{"formula": "C11b MoGe2", "case": "scandium on the germanium site, 1 in 18", "xc": "DFT (PBEsol)", "DOS within ~0.4 eV of E_F [states/eV per atom]": 0.308}